When polar Pca2₁ HfO2 with cation-site fractions of 6.25% Si and 6.25% Ti (cell and ions relaxed to zero stress, single Hf28Si2Ti2O64 SQS cell) is calculated with DFT-LDA (remark: not checked against measurements; the polar phase is strongly distorted), the average ion-clamped dielectric constant ε∞ is 5.17.
We ran DFT (PBEsol) on In migration by the interstitial mechanism in HfSiO4 (I41/amd) (path: the lowest for long-range travel along one line, charge +1) (remark: a rival form or path lies close; not checked against measurements) and found that its ΔVm (> 0 if the migration barrier rises under compression) is -0.3 Å³, its slope of migration energy vs. tensile biaxial strain in the (001) plane is 15 meV/% and its change in migration barrier per unit tensile strain, uniaxial stress along [100] is 7 meV/%.
When C on N's site in Al7BN8 (Cm) (an ordered alloy, on the 2a site with 1 B + 3 Al neighbours at a mean 1.83 Å, with the pure elements as reservoirs) is calculated with HSE06 hybrid DFT (remark: an unsure finite-size correction; not checked against measurements), the charge-state +5 formation energy (EF at the VB maximum) is 0.46 eV.
When a Zn atom (bonded to 4 O; 3.30 Å from the defect) at an O vacancy with one H 2.3 Å away (charge -1; as H on metal; the missing O was bonded to 2 In and 2 Zn; the metals nearest to the vacant site are Zn at 1.6 Å, In at 1.8 Å, Zn at 1.9 Å, In at 2.3 Å and Ga at 3.4 Å) in amorphous phase of InGaZnO4 (270 K/ps quench) is calculated with r2SCAN meta-GGA (remark: such values missed their lab check; a learned potential made the glass; it may ionize in a larger cell; metals trap two of the electrons, and in HSE06 such forms are almost never as stable as charge +1), the ⁶⁷Zn quadrupolar coupling constant C_Q is 23.7 MHz and the electric field gradient asymmetry parameter is 0.20.
When the band of the antisymmetric C-H stretch of CH3 bonded to Al (2 modes per cell) at the reacting site after the step AlMe3 → AlMe2* + Me* on bare Mo(110) (1.1 nm² cell) is calculated with rev-vdW-DF2 (remark: such values missed their lab check in r2SCAN+rVV10; the product may have lower forms), the intensity-weighted ⟨ν̃_harm⟩ is 3013 1/cm.
We ran DFT-LDA on rock-salt-structured CaO with Ca-site Be substitution (4 in 16 f.u.) (one quasirandom arrangement, vanishing stress tensor, sp. gr. P1, pseudocubic directions labeled so that a ≤ b ≤ c) (remark: the same calculation in r2SCAN+rVV10 missed its lab check) and found that its ω_soft (E ∥ a) is 305 1/cm, its soft-mode frequency along the b axis is 218 1/cm, its soft-mode frequency (E ∥ c) is 311 1/cm, its ratio of the soft-mode dielectric strength to the ionic permittivity along a is 0.09, its relative contribution of the soft mode to the lattice dielectric constant along b is 0.07 and its soft-mode share of the c-axis lattice permittivity is 0.16.
When the recoil ejection of SiF from the surface of β-Si3N4 (0001) with surface densities of 6.0 F and 6.0 NH per square nanometre (kick 50° from the outward normal at a random open azimuth to the group SiF as a whole, which has 3 Si-N bonds to the surface and whose Si lies 1.28 Å below the highest atom, 1.50 nm² cell at 0 K, one trajectory after a recoil of 27.73 eV) is calculated with r2SCAN molecular dynamics, the rise in potential energy 7.63 fs into the simulation is 5.42 eV, the rise in potential energy 16.32 fs into the simulation is 9.66 eV, the rise in potential energy 26.3 fs into the simulation is 11.38 eV, the rise in potential energy 38.73 fs into the simulation is 14.40 eV, the rise in potential energy 53.32 fs into the simulation is 15.36 eV and the rise in potential energy 70.2 fs into the simulation is 16.56 eV.
We ran HSE06 ΔSCF on an O atom (bonded to 1 H at 1.00 Å, 1 C at 1.52 Å and 1 Si at 1.84 Å; bonded to the added H; 1.1 Å into the amorphous SiO2 from the interface) at interstitial H (charge +1; 1.3 Å into the amorphous SiO2 from the interface) in a stack of SiO2 on 4H-SiC(1-100) (remark: atoms' shifts narrowly missed their lab check; one small model of the interface) and found that its O 1s core-level shift relative to the same atom in the defect-free structure is 3.32 eV.
We ran ωB97X-D3(BJ) on the product complex of the gas-phase silylation MoCp2Cl2 + SiH4 → Mo(SiH3)CpCl2 + CpH (total electron spin 0) and found that its distance between the H and C atoms that become bonded in the reaction is 1.10 Å and its Mayer bond order of the H–C bond formed in the reaction is 0.93.
When the product complex of the gas-phase protolysis Hf(N(CH3)2)3Cp + CH3OH → Hf(N(CH3)2)2(CH3O)Cp + HN(CH3)2 (total electron spin 0) is calculated with ωB97X-D3(BJ), the d(Hf–N) for the bond broken by the reaction is 2.58 Å, the Mayer bond order for the hafnium–nitrogen bond that undergoes cleavage in the reaction is 0.23, the d(H–O) for the bond broken by the reaction is 2.38 Å, the Mayer bond order for the hydrogen–oxygen bond that undergoes cleavage in the reaction is 0.00, the distance between the Hf and O atoms that become bonded in the reaction is 2.00 Å and the Mayer bond order of the Hf–O bond formed in the reaction is 0.94.
We ran r2SCAN meta-GGA on the point defect Ag_In in bixbyite In2O3 (most favourable atomic arrangement for each defect charge) (remark: the supercell may bias an open shell's anisotropy; not checked against measurements) and found that its min eig(Pij), elastic dipole tensor, q = +1, EF − E_VBM = 0 (positive for expansion) is -4.1 eV, its elastic dipole P_mid (intermediate eigenvalue, positive for outward expansion of the crystal), charge +1, EF = VBM is -1.1 eV and its largest elastic dipole eigenvalue at charge +1, Fermi energy at the valence-band maximum (positive if the lattice expands) is 0.4 eV.
When an N dangling bond (backed by two Si) near the interface of Si3N4 on GaN(1-100) (3.4 Å into the amorphous Si3N4 from interface 2, total charge 0, reaction: N• + H2 → N-H + H) is calculated with r2SCAN meta-GGA (remark: one path at one site in one model; the released atom ends up bonded, not free; more than one step, with one saddle converged; not checked against measurements), the transition-state energy relative to the isolated neutral dangling bond and gas-phase H2 is 0.55 eV.